Computed values

| crystal | space group | system | theory | remark | result |
|---|---|---|---|---|---|
| Y₂NbC₂(0001) surface | P3̄m1 | - | r2SCAN+rVV10 | - | specific surface energy 1.11 J/m² |
| RhSn3 | Cmce | - | r2SCAN | - | calculated band gap Eg 0.00 eV |
| indium bismuthide (InBi) | P6̄m2 | - | PBEsol | - | calculated band gap Eg 0.00 eV |
| Na6Ni3Si34 | R-3m | no spin | HSE06 | - | calculated band gap Eg 0.00 eV |
| KVO3 | Pma2 | - | r2SCAN | - | net magnetization 0.00 μ_B/atom |
| lithium magnesium orthosilicate (Li₂MgSiO₄) | I4̄ | (101) surface | r2SCAN | may be polar | specific surface energy 1.38 J/m² |
| Ba7Sn4Sb3O21 | R-3m | - | r2SCAN+rVV10 | - | ρ 7.00 g cm⁻³; energy above the convex hull of competing phases 33 meV per atom; atomization energy per atom 5.21 eV per atom; DOS(EF) 0.07 per eV per atom |
| Na2BaO | P4/nmm | - | r2SCAN | - | intrinsic (phonon-limited) resistivity along the easy transport direction at 300 K 5.74 μΩ-cm; ratio of the resistivity along the least conductive direction to that along the most conductive 545.74; ρph(77 K) from Ziman's formula with r2SCAN 1.61 μΩ-cm; r2SCAN relative temperature coefficient of the electron-phonon resistivity, d(ln ρ)/dT, at 300 K 0.352 % per K; Drude relaxation time at 300 K (r2SCAN) 40.3 fs; ħω_p (r²SCAN) 3.76 eV |
| TiOsIrAl | F4̄3m | - | r2SCAN with the gap of HSE06, with independent particles | - | Im(ñ) of the film at 365 nm 2.83; n (film, λ = 365 nm) 4.78 |
| ZnAlSiAsTe3 | Cm | - | HSE06 | - | ΔHf -0.36 eV per atom |
| CdNiPtO₄ | P4₁22 | - | r2SCAN+U | - | ΔHf -1.10 eV per atom |
| CdBe₃Te₄ | P4̄m2 | - | r2SCAN | - | calculated band gap Eg 2.18 eV |